GGA-PBEsol predicts that monoclinic Zn4TeSSe2 (Pm) (remark: doubtful) has a static dielectric constant of 10.
GGA-PBEsol predicts that Cs$_{2}$PtSSe (Imm2) has a static dielectric constant of 10.
GGA-PBEsol predicts that Ca$_{3}$PBr$_{2}$Cl (P4/mmm) has a static dielectric constant of 12.
GGA-PBEsol gives SrAl$_{2}$TiO$_{6}$ (C2/c) a static dielectric constant of 11.
GGA-PBEsol gives InAlP$_{2}$ (Cm) a static dielectric constant of 12.
GGA-PBEsol gives ThZr$_{2}$O$_{6}$ (C2/m) a static dielectric constant of 18.
GGA-PBEsol predicts that Sr$_{2}$In$_{3}$GaO$_{8}$ (R-3m) has a static dielectric constant of 11.
GGA-PBEsol predicts that LiCaCoH$_{6}$ (F-43m) has a static dielectric constant of 11.
GGA-PBEsol gives Mg$_{5}$S$_{4}$Se (I4/mmm) a static dielectric constant of 16.
GGA-PBEsol gives zinc blende ZnS (F-43m) a static dielectric constant of 9. Measurements on ZnS (F-43m) find a static permittivity of 8.3 (β).
GGA-PBEsol gives Na2MgZrSe4 (P2/m) (remark: doubtful) a static dielectric constant of 49.
GGA-PBEsol gives NaAgGaAlO$_{4}$ (I-4) a static dielectric constant of 8.
GGA-PBEsol predicts that Ba$_{4}$AgAuO$_{4}$F$_{2}$ (C2/m) has a static dielectric constant of 13.
GGA-PBEsol predicts that Sc$_{2}$AsPO$_{6}$ (R3m) has a static dielectric constant of 10.
GAM predicts that Ca$_{4}$Po$_{3}$Te (Pm-3m) has a static dielectric constant of 18.
GGA-PBEsol gives LiSrMgSiN$_{3}$ (C2/m) a static dielectric constant of 13.
GGA-PBEsol gives melilite-type Sr$_{2}$CdGe$_{2}$OS$_{6}$ a static dielectric constant of 10.
GGA-PBEsol gives Y2VAsO8 (I-4) a static dielectric constant of 15.
GGA-PBEsol predicts that Cs$_{2}$Ga$_{2}$As$_{2}$O (C2/m) (remark: doubtful) has a static dielectric constant of 13.
GGA-PBEsol gives K$_{2}$NaInI$_{4}$ (P2/m) a static dielectric constant of 9.
GGA-PBEsol gives Cs$_{5}$AuAs$_{2}$ (R-3m) (remark: doubtful) a static dielectric constant of 17.
GGA-PBEsol predicts that HfSn$_{2}$GeO$_{8}$ (Immm) has a static dielectric constant of 19.
GGA-PBEsol gives thortveitite-type Cd$_{2}$V$_{2}$O$_{7}$ a static dielectric constant of 14.
GGA-PBEsol gives KHgTlTe (F-43m) (remark: doubtful) a static dielectric constant of 23.